PBEsol gives Ni2Si3 (P-4c2) a heat of formation of -0.3 eV/atom.
r2SCAN gives CaLaPt2Si4 (Amm2) a heat of formation of -1.0 eV/atom.